1. orthorhombic AlGaCa2O5 (Ima2): r2SCAN elastic stiffness C44 68.1 GPa, elastic stiffness C55 89.3 GPa, elastic stiffness C66 99.4 GPa
2. rhombohedral Ir3La (R-3m): r2SCAN elastic stiffness C11 282 GPa, elastic stiffness C12 171 GPa, elastic stiffness C13 131 GPa, elastic stiffness C33 349 GPa, elastic stiffness C44 39.9 GPa, elastic stiffness C14 31.4 GPa